First-principles data

wurtzite GaN (#186), As–Be defect pair (As_N–Be_Ga), charge 0, spin 1/2, about Cs symmetry, nucleus: N with 1 Be at 1.73 Å and 3 Ga at 1.94 to 1.98 Å, 3.02 Å from the atom with the most spin by HSE06 (remark: the sign means little, as η is near 1) -> quadrupolar coupling constant C_Q for nitrogen-14 -0.83 MHz, η 0.90
wurtzite AlN, Ge–N defect pair (Ge_Al–N_i), charge -1, spin 1/2, about Cs symmetry, nucleus: N with 3 Al at 1.83 to 1.91 Å and 1 Ge at 2.03 Å, 2.03 Å from the atom with the most spin by r2SCAN on HSE06 geometries (remark: this charge is never the stable one) -> quadrupolar coupling constant C_Q for nitrogen-14 1.66 MHz, net spin within the atom's Voronoi cell 0.146 electrons